tetragonal Hf5NiSb2 (100) surface [I4/mcm, #140] | r²SCAN | work function Φ: 4.24 eV
ZrGa [I41/amd], (001) surface | r²SCAN | work function Φ: 3.15 eV
orthorhombic AcNiGe2 (103) surface [Pmmn, #59], no spin | r²SCAN | work function Φ: 3.87 eV
cubic Ba2PdAu (211) surface [Fm-3m, #225] | r²SCAN | work function Φ: 2.20 eV
orthorhombic Ir2Si (011) surface [Pnma, #62] | r²SCAN | work function Φ: 4.97 eV
cubic Sc3Re (311) surface [Fm-3m, #225] | PBE | work function Φ: 3.05 eV
tetragonal LaRuPO (102) surface [P4/nmm, #129] | PBE | work function Φ: 3.65 eV
cubic LaIn3 (111) surface [Pm-3m, #221] | r²SCAN | work function Φ: 3.63 eV
orthorhombic Sr3Pd2As2 (010) surface [Immm, #71] | r²SCAN | work function Φ: 2.01 eV
monoclinic Pt5Si2 (310) surface [C2/c, #15] | r²SCAN | work function Φ: 5.31 eV
RbAlSi [P4/nmm], (001) surface | PBE | work function Φ: 1.45 eV
trigonal BaTh2N3 (0001) surface [P-3m1, #164] | r²SCAN | work function Φ: 2.67 eV
orthorhombic ScGa2 (101) surface [Imma, #74] | PBE | work function Φ: 3.36 eV
LiPt2Al [Fm-3m], (111) surface | PBE | work function Φ: 3.51 eV
NaCl-type lutetium monosulfide (100) surface | r²SCAN | work function Φ: 2.35 eV
C16 Zr2Rh (101) surface | PBE | work function Φ: 3.73 eV
cubic AgAuCd2 (110) surface [Fm-3m, #225] | PBE | work function Φ: 4.42 eV
monoclinic IrPS (010) surface [P2_1/c, #14] | r²SCAN | work function Φ: 4.96 eV
CsBa2PtAg4 [R-3m], (01-18) surface | r²SCAN | work function Φ: 2.71 eV
orthorhombic Rh2Ge (112) surface [Pnma, #62] | r²SCAN | work function Φ: 4.65 eV
trigonal MgNi2GaGe (11-20) surface [P3m1, #156], no spin | r²SCAN | work function Φ: 4.26 eV
hexagonal Zr5CuSn3 (10-10) surface [P6_3/mcm, #193] | r²SCAN | work function Φ: 4.31 eV
CsRh2Pb6 [P4/mbm], (001) surface | PBE | work function Φ: 1.24 eV
orthorhombic platinum digermanide (PtGe2) [Pnnm, #58], (011) face | PBE | work function Φ: 4.39 eV
covellite copper monosulfide (11-20) surface [P6_3/mmc, #194] | r²SCAN | work function Φ: 5.46 eV
orthorhombic AcGaGe (011) surface [Imma, #74] | r²SCAN | work function Φ: 2.19 eV
tetragonal LuIn (110) surface [P4/mmm, #123] | PBE | work function Φ: 3.57 eV
Cu2Sn [P63/mmc], (0001) surface | r²SCAN+rVV10 | work function Φ: 4.33 eV
CaNiPtSi2 [I4mm], (100) surface, no spin | r²SCAN | work function Φ: 4.13 eV
tetragonal YNi2Ge2 (103) surface [I4/mmm, #139], no spin | r²SCAN | work function Φ: 4.21 eV
G-phase MnAl12 (100) surface | r²SCAN | work function Φ: 4.02 eV
cubic Hf2ReCu (331) surface [Fm-3m, #225] | r²SCAN+rVV10 | work function Φ: 4.06 eV